Calculated properties

- monoclinic TiPaNa2S4 (P2/m): r²SCAN mean Bader basin volume (Na) 9.1 Å³, mean Bader basin volume (Pa) 19.7 Å³, mean Bader basin volume (Ti) 11.4 Å³, mean Bader basin volume (S) 29.6 Å³
- Y6BTe5 (C2/m): r2SCAN+rVV10 mean Bader basin volume (Y) 16.9 Å³, mean Bader basin volume (B) 27.8 Å³, mean Bader basin volume (Te) 40.4 Å³
- ScGaAl6 (Cmmm): r²SCAN mean Bader basin volume (Sc) 11.6 Å³, mean Bader basin volume (Ga) 21.3 Å³, mean Bader basin volume (Al) 17.1 Å³
- Fe2P3Se (Pm): r²SCAN mean Bader basin volume (Fe) 9.8 Å³, mean Bader basin volume (P) 15.2 Å³, mean Bader basin volume (Se) 17.2 Å³